Calculated properties

At the TASK level, oxygen vacancy with incorporated nitrogen near the interface of amorphous SiO₂ on amorphous InGaZnO₄, model 2 (at a depth of 3.2 Å in amorphous InGaZnO₄ from interface 1) (remark: one site in one model; a metastable level in HSE06; the same calculation in HSE06 missed its lab check) shows a transition level above valence band of amorphous InGaZnO4 (+1/0) of 0.21 eV and a transition level above valence band of amorphous InGaZnO4 (0/-1) of 0.08 eV.
According to HISS, O interstitial near the amorphous Al₂O₃/amorphous InGaZnO₄ interface (5.3 Å into the amorphous InGaZnO4 from interface 2, bonded to 1 Ga + 1 O + 1 Zn at charge +2, bonded to 1 Ga + 2 In at charge -2) (remark: one site in one model; the same calculation in HSE06 missed its lab check) has a transition level above valence band of amorphous InGaZnO4 (+1/0) of 1.86 eV.